Within PBEsol+DMFT, Sr2LaFeRu2O9 (P-3m1, No. 164) is found to have a max. long-lived d moment (PM state) of 4.587 Bohr magnetons and a maximum instantaneous local moment of a d shell of 4.630 Bohr magnetons.
Co2Ni4Pt3 (C2/m, No. 12) was studied in PBEsol+DMFT, where its max. long-lived d moment (PM state) equals 1.491 Bohr magnetons, its maximum instantaneous local moment of a d shell equals 1.851 Bohr magnetons and its quasiparticle mass enhancement factor m*/m_b equals 3.023.